{"formula": "gas-phase reaction NbCl4(NEt2) → NbCl4 + NEt2", "xc": "a collision-limit estimate on r2SCAN-D4//PBE0-D3(BJ)", "remark": "not checked against measurements", "log10 of the upper limit to the high-pressure-limit rate constant (s⁻¹) at 200 °C": -6.4, "log10 of the upper limit to the high-pressure-limit rate constant (s⁻¹) at 300 °C": -1.8, "log10 of the upper limit to the high-pressure-limit rate constant (s⁻¹) at 400 °C": 1.4}
{"formula": "the gas-phase reaction AlMe2Et → AlMeEt + Me", "xc": "a collision-limit estimate on r2SCAN-D4//PBE0-D3(BJ)", "remark": "not checked against measurements", "log10 of the upper limit to the high-pressure-limit rate constant (s⁻¹) at 200 °C": -17.9, "log10 of the upper limit to the high-pressure-limit rate constant (s⁻¹) at 300 °C": -11.8, "log10 of the upper limit to the high-pressure-limit rate constant (s⁻¹) at 400 °C": -7.4}
{"formula": "gas-phase reaction In(triaz) → In + triaz", "case": "triaz: 1,3-diisopropyltriazenido", "xc": "a collision-limit estimate on ωB97M(2)//PBE0-D3(BJ)", "remark": "not checked against measurements; spin-orbit coupling is treated only roughly", "log10 of the upper limit to the high-pressure-limit rate constant (s⁻¹) at 200 °C": -17.4, "log10 of the upper limit to the high-pressure-limit rate constant (s⁻¹) at 300 °C": -11.4, "log10 of the upper limit to the high-pressure-limit rate constant (s⁻¹) at 400 °C": -7.2}
{"formula": "the gas-phase reaction Si(OMe)3(acac) → Si(OMe)3 + acac", "case": "acac: acetylacetonato", "xc": "a collision-limit estimate on CCSD(T)//PBE0-D3(BJ)", "remark": "not checked against measurements", "log10 of the upper limit to the high-pressure-limit rate constant (s⁻¹) at 200 °C": -25.5, "log10 of the upper limit to the high-pressure-limit rate constant (s⁻¹) at 300 °C": -17.3, "log10 of the upper limit to the high-pressure-limit rate constant (s⁻¹) at 400 °C": -11.6}
{"formula": "gas-phase reaction Zn(SMe)2 → Zn(SMe) + SMe", "xc": "a collision-limit estimate on ωB97M(2)//PBE0-D3(BJ)", "remark": "not checked against measurements", "log10 of the upper limit to the high-pressure-limit rate constant (s⁻¹) at 200 °C": -17.0, "log10 of the upper limit to the high-pressure-limit rate constant (s⁻¹) at 300 °C": -10.7, "log10 of the upper limit to the high-pressure-limit rate constant (s⁻¹) at 400 °C": -6.3}
{"formula": "gas-phase reaction HfMe4 → HfMe3 + Me", "xc": "a collision-limit estimate on ωB97M(2)//PBE0-D3(BJ)", "remark": "not checked against measurements", "log10 of the upper limit to the high-pressure-limit rate constant (s⁻¹) at 200 °C": -19.4, "log10 of the upper limit to the high-pressure-limit rate constant (s⁻¹) at 300 °C": -12.8, "log10 of the upper limit to the high-pressure-limit rate constant (s⁻¹) at 400 °C": -8.1}
{"formula": "gas-phase reaction Mg(vinyl)Cl → MgCl + vinyl", "xc": "a collision-limit estimate on r2SCAN-D4//PBE0-D3(BJ)", "remark": "not checked against measurements", "log10 of the upper limit to the high-pressure-limit rate constant (s⁻¹) at 200 °C": -11.8, "log10 of the upper limit to the high-pressure-limit rate constant (s⁻¹) at 300 °C": -6.7, "log10 of the upper limit to the high-pressure-limit rate constant (s⁻¹) at 400 °C": -3.1}
{"formula": "gas-phase reaction SnH3Br → SnH2Br + H", "xc": "a collision-limit estimate on PBE0-D3(BJ)", "remark": "not checked against measurements", "log10 of the upper limit to the high-pressure-limit rate constant (s⁻¹) at 200 °C": -15.5, "log10 of the upper limit to the high-pressure-limit rate constant (s⁻¹) at 300 °C": -9.8, "log10 of the upper limit to the high-pressure-limit rate constant (s⁻¹) at 400 °C": -5.8}
{"formula": "the gas-phase reaction Cr(CO)5(py) → Cr(CO)4(py) + CO", "case": "py: pyridine", "xc": "a collision-limit estimate on r2SCAN-D4//PBE0-D3(BJ)", "remark": "not checked against measurements", "log10 of the upper limit to the high-pressure-limit rate constant (s⁻¹) at 200 °C": 0.6, "log10 of the upper limit to the high-pressure-limit rate constant (s⁻¹) at 300 °C": 3.8, "log10 of the upper limit to the high-pressure-limit rate constant (s⁻¹) at 400 °C": 6.0}
{"formula": "gas-phase reaction Ba(guan)2 → Ba(guan) + guan", "case": "guan: N,N'-diisopropyl-2-dimethylamidoguanidinato", "xc": "a collision-limit estimate on ωB97M-V//PBE0-D3(BJ)", "remark": "not checked against measurements", "log10 of the upper limit to the high-pressure-limit rate constant (s⁻¹) at 200 °C": -22.7, "log10 of the upper limit to the high-pressure-limit rate constant (s⁻¹) at 300 °C": -15.1, "log10 of the upper limit to the high-pressure-limit rate constant (s⁻¹) at 400 °C": -9.7}
{"formula": "gas-phase reaction [ZnEtCl]2 → 2 ZnEtCl", "xc": "a collision-limit estimate on r2SCAN-D4//PBE0-D3(BJ)", "remark": "not checked against measurements", "log10 of the upper limit to the high-pressure-limit rate constant (s⁻¹) at 200 °C": 10.1, "log10 of the upper limit to the high-pressure-limit rate constant (s⁻¹) at 300 °C": 11.5, "log10 of the upper limit to the high-pressure-limit rate constant (s⁻¹) at 400 °C": 12.5}
{"formula": "gas-phase reaction Al(NMe2)2 → Al(NMe2) + NMe2", "xc": "a collision-limit estimate on r2SCAN-D4//PBE0-D3(BJ)", "remark": "not checked against measurements", "log10 of the upper limit to the high-pressure-limit rate constant (s⁻¹) at 200 °C": -3.6, "log10 of the upper limit to the high-pressure-limit rate constant (s⁻¹) at 300 °C": 0.3, "log10 of the upper limit to the high-pressure-limit rate constant (s⁻¹) at 400 °C": 3.0}
{"formula": "the gas-phase reaction ZrCpCl3 → ZrCpCl2 + Cl", "xc": "a collision-limit estimate on ωB97M-V//PBE0-D3(BJ)", "remark": "not checked against measurements", "log10 of the upper limit to the high-pressure-limit rate constant (s⁻¹) at 200 °C": -32.4, "log10 of the upper limit to the high-pressure-limit rate constant (s⁻¹) at 300 °C": -23.7, "log10 of the upper limit to the high-pressure-limit rate constant (s⁻¹) at 400 °C": -17.5}
{"formula": "gas-phase reaction Se(hmds)2 → Se(hmds) + hmds", "case": "hmds: bis(trimethylsilyl)amido", "xc": "a collision-limit estimate on ωB97M(2)//PBE0-D3(BJ)", "remark": "not checked against measurements", "log10 of the upper limit to the high-pressure-limit rate constant (s⁻¹) at 200 °C": -4.0, "log10 of the upper limit to the high-pressure-limit rate constant (s⁻¹) at 300 °C": 0.6, "log10 of the upper limit to the high-pressure-limit rate constant (s⁻¹) at 400 °C": 3.9}
{"formula": "the gas-phase reaction SnH3(SiH3) → SnH2(SiH3) + H", "xc": "a collision-limit estimate on ωB97M(2)//PBE0-D3(BJ)", "remark": "not checked against measurements", "log10 of the upper limit to the high-pressure-limit rate constant (s⁻¹) at 200 °C": -17.2, "log10 of the upper limit to the high-pressure-limit rate constant (s⁻¹) at 300 °C": -11.2, "log10 of the upper limit to the high-pressure-limit rate constant (s⁻¹) at 400 °C": -7.0}
{"formula": "gas-phase reaction [Sr(NH2)2]2 → 2 Sr(NH2)2", "xc": "a collision-limit estimate on r2SCAN-D4//PBE0-D3(BJ)", "remark": "not checked against measurements", "log10 of the upper limit to the high-pressure-limit rate constant (s⁻¹) at 200 °C": -11.9, "log10 of the upper limit to the high-pressure-limit rate constant (s⁻¹) at 300 °C": -6.6, "log10 of the upper limit to the high-pressure-limit rate constant (s⁻¹) at 400 °C": -2.8}
{"formula": "the gas-phase reaction ZnMe(NSi2H6) → ZnMe + NSi2H6", "case": "NSi2H6: disilylamido", "xc": "a collision-limit estimate on r2SCAN-D4//PBE0-D3(BJ)", "remark": "not checked against measurements", "log10 of the upper limit to the high-pressure-limit rate constant (s⁻¹) at 200 °C": -22.9, "log10 of the upper limit to the high-pressure-limit rate constant (s⁻¹) at 300 °C": -15.7, "log10 of the upper limit to the high-pressure-limit rate constant (s⁻¹) at 400 °C": -10.6}
{"formula": "the gas-phase reaction WCl5(OtBu) → WCl5 + OtBu", "xc": "a collision-limit estimate on ωB97M(2)//PBE0-D3(BJ)", "remark": "not checked against measurements; spin-orbit coupling is treated only roughly", "log10 of the upper limit to the high-pressure-limit rate constant (s⁻¹) at 200 °C": -13.3, "log10 of the upper limit to the high-pressure-limit rate constant (s⁻¹) at 300 °C": -7.6, "log10 of the upper limit to the high-pressure-limit rate constant (s⁻¹) at 400 °C": -3.5}
{"formula": "the gas-phase reaction Ru(chd)(CO)3 → Ru(CO)3 + chd", "case": "chd: 1,3-cyclohexadiene", "xc": "a collision-limit estimate on CCSD(T)//PBE0-D3(BJ)", "remark": "not checked against measurements", "log10 of the upper limit to the high-pressure-limit rate constant (s⁻¹) at 200 °C": -10.6, "log10 of the upper limit to the high-pressure-limit rate constant (s⁻¹) at 300 °C": -5.1, "log10 of the upper limit to the high-pressure-limit rate constant (s⁻¹) at 400 °C": -1.3}
{"formula": "the gas-phase reaction PH2(SiMe3) → PH2 + SiMe3", "xc": "a collision-limit estimate on r2SCAN-D4//PBE0-D3(BJ)", "remark": "not checked against measurements", "log10 of the upper limit to the high-pressure-limit rate constant (s⁻¹) at 200 °C": -14.5, "log10 of the upper limit to the high-pressure-limit rate constant (s⁻¹) at 300 °C": -8.9, "log10 of the upper limit to the high-pressure-limit rate constant (s⁻¹) at 400 °C": -4.9}
{"formula": "gas-phase reaction GeMe3(OMe) → GeMe3 + OMe", "xc": "a collision-limit estimate on CCSD(T)//PBE0-D3(BJ)", "remark": "not checked against measurements", "log10 of the upper limit to the high-pressure-limit rate constant (s⁻¹) at 200 °C": -25.4, "log10 of the upper limit to the high-pressure-limit rate constant (s⁻¹) at 300 °C": -17.8, "log10 of the upper limit to the high-pressure-limit rate constant (s⁻¹) at 400 °C": -12.4}
{"formula": "gas-phase reaction [In(NH2)]2 → 2 In(NH2)", "xc": "a collision-limit estimate on r2SCAN-D4//PBE0-D3(BJ)", "remark": "not checked against measurements", "log10 of the upper limit to the high-pressure-limit rate constant (s⁻¹) at 200 °C": 4.2, "log10 of the upper limit to the high-pressure-limit rate constant (s⁻¹) at 300 °C": 6.6, "log10 of the upper limit to the high-pressure-limit rate constant (s⁻¹) at 400 °C": 8.2}
{"formula": "gas-phase reaction PbCl3 → PbCl2 + Cl", "xc": "a collision-limit estimate on ωB97M-V//PBE0-D3(BJ)", "remark": "not checked against measurements", "log10 of the upper limit to the high-pressure-limit rate constant (s⁻¹) at 200 °C": 4.6, "log10 of the upper limit to the high-pressure-limit rate constant (s⁻¹) at 300 °C": 6.7, "log10 of the upper limit to the high-pressure-limit rate constant (s⁻¹) at 400 °C": 8.1}
{"formula": "gas-phase reaction Sn(NH2)2(NMe2)2 → Sn(NH2)(NMe2)2 + NH2", "xc": "a collision-limit estimate on r2SCAN-D4//PBE0-D3(BJ)", "remark": "not checked against measurements", "log10 of the upper limit to the high-pressure-limit rate constant (s⁻¹) at 200 °C": -9.1, "log10 of the upper limit to the high-pressure-limit rate constant (s⁻¹) at 300 °C": -4.3, "log10 of the upper limit to the high-pressure-limit rate constant (s⁻¹) at 400 °C": -0.9}
{"formula": "gas-phase reaction Ir(acac)(chd) → Ir(chd) + acac", "case": "acac: acetylacetonato, chd: 1,3-cyclohexadiene", "xc": "a collision-limit estimate on PBE0-D3(BJ)", "remark": "not checked against measurements", "log10 of the upper limit to the high-pressure-limit rate constant (s⁻¹) at 200 °C": -32.9, "log10 of the upper limit to the high-pressure-limit rate constant (s⁻¹) at 300 °C": -23.4, "log10 of the upper limit to the high-pressure-limit rate constant (s⁻¹) at 400 °C": -16.7}
{"formula": "gas-phase reaction [Cu(NEtMe)]2 → 2 Cu(NEtMe)", "xc": "a collision-limit estimate on PBE0-D3(BJ)", "remark": "not checked against measurements", "log10 of the upper limit to the high-pressure-limit rate constant (s⁻¹) at 200 °C": -6.5, "log10 of the upper limit to the high-pressure-limit rate constant (s⁻¹) at 300 °C": -1.8, "log10 of the upper limit to the high-pressure-limit rate constant (s⁻¹) at 400 °C": 1.5}
{"formula": "gas-phase reaction GaMe2F → GaMeF + Me", "xc": "a collision-limit estimate on PBE0-D3(BJ)", "remark": "not checked against measurements", "log10 of the upper limit to the high-pressure-limit rate constant (s⁻¹) at 200 °C": -15.5, "log10 of the upper limit to the high-pressure-limit rate constant (s⁻¹) at 300 °C": -9.6, "log10 of the upper limit to the high-pressure-limit rate constant (s⁻¹) at 400 °C": -5.5}
{"formula": "gas-phase reaction Si(NMe2)3(OH) → Si(NMe2)3 + OH", "xc": "a collision-limit estimate on ωB97M-V//PBE0-D3(BJ)", "remark": "not checked against measurements", "log10 of the upper limit to the high-pressure-limit rate constant (s⁻¹) at 200 °C": -43.6, "log10 of the upper limit to the high-pressure-limit rate constant (s⁻¹) at 300 °C": -32.7, "log10 of the upper limit to the high-pressure-limit rate constant (s⁻¹) at 400 °C": -25.1}
{"formula": "gas-phase reaction Si(NiPr2)(OMe)3 → Si(OMe)3 + NiPr2", "xc": "a collision-limit estimate on r2SCAN-D4//PBE0-D3(BJ)", "remark": "not checked against measurements", "log10 of the upper limit to the high-pressure-limit rate constant (s⁻¹) at 200 °C": -21.4, "log10 of the upper limit to the high-pressure-limit rate constant (s⁻¹) at 300 °C": -14.1, "log10 of the upper limit to the high-pressure-limit rate constant (s⁻¹) at 400 °C": -8.9}
{"formula": "gas-phase reaction PMe2Br → PMe2 + Br", "xc": "a collision-limit estimate on PBE0-D3(BJ)", "remark": "not checked against measurements", "log10 of the upper limit to the high-pressure-limit rate constant (s⁻¹) at 200 °C": -15.4, "log10 of the upper limit to the high-pressure-limit rate constant (s⁻¹) at 300 °C": -9.8, "log10 of the upper limit to the high-pressure-limit rate constant (s⁻¹) at 400 °C": -5.9}
{"formula": "gas-phase reaction AlMe2(NC4H8) → AlMe2 + NC4H8", "case": "NC4H8: pyrrolidino", "xc": "a collision-limit estimate on ωB97M-V//PBE0-D3(BJ)", "remark": "not checked against measurements", "log10 of the upper limit to the high-pressure-limit rate constant (s⁻¹) at 200 °C": -24.8, "log10 of the upper limit to the high-pressure-limit rate constant (s⁻¹) at 300 °C": -17.1, "log10 of the upper limit to the high-pressure-limit rate constant (s⁻¹) at 400 °C": -11.7}
{"formula": "gas-phase reaction GeMe3(OH) → GeMe3 + OH", "xc": "a collision-limit estimate on ωB97M-V//PBE0-D3(BJ)", "remark": "not checked against measurements", "log10 of the upper limit to the high-pressure-limit rate constant (s⁻¹) at 200 °C": -31.2, "log10 of the upper limit to the high-pressure-limit rate constant (s⁻¹) at 300 °C": -22.7, "log10 of the upper limit to the high-pressure-limit rate constant (s⁻¹) at 400 °C": -16.8}